{"compound": "orthorhombic Ag2SnSe3", "space_group": "Fdd2", "system": "point defect V(Ag)× (site 2 of 3), 24-atom supercell, elemental reference states", "method": "BLYP+D3(BJ)", "remark": "doubtful: it includes the strain energy of another functional's geometry", "energy of formation [eV]": -0.03}
{"compound": "tetragonal Ti2IrRhNi2Al2", "space_group": "P-4m2", "system": "point defect Ti(Al)×, 32-atom supercell, elemental reference states", "method": "hybrid DFT (HSE06)", "remark": "doubtful: it includes the strain energy of another functional's geometry", "energy of formation [eV]": 0.98}